BaLa2HfO6 [R3] / PBEsol / average electronic part of the relative permittivity: 4.431 / directionally averaged long-wavelength refractive index: 2.105 / optical anisotropy Δn (ne − no): -0.067
KClF2 [P6_3/mmc] / PBEsol / average electronic part of the relative permittivity: 2.086 / directionally averaged long-wavelength refractive index: 1.444 / optical anisotropy Δn (ne − no): 0.265
CdMgSSe [P-4m2] / r²SCAN+D4 / average electronic part of the relative permittivity: 4.865 / directionally averaged long-wavelength refractive index: 2.206 / optical anisotropy Δn (ne − no): -0.014
barium hexafluorotitanate [Fm-3m] / r2SCAN / average electronic part of the relative permittivity: 1.964 / directionally averaged long-wavelength refractive index: 1.401 / optical anisotropy Δn (ne − no): 0.000
SbAsN6 [R3] / EV93 (remark: doubtful) / average electronic part of the relative permittivity: 9.085 / directionally averaged long-wavelength refractive index: 3.014
Sr2SiGeO6 [P2_1] / HLE16 / average electronic part of the relative permittivity: 2.591 / directionally averaged long-wavelength refractive index: 1.609
CsNbTeO6 [P312] / AM05 / average electronic part of the relative permittivity: 3.457 / directionally averaged long-wavelength refractive index: 1.859 / optical anisotropy Δn (ne − no): -0.371
Sr4As2ClBr [P2/m], +2% biaxial strain in the (100) plane / EV93 / average electronic part of the relative permittivity: 5.089 / directionally averaged long-wavelength refractive index: 2.256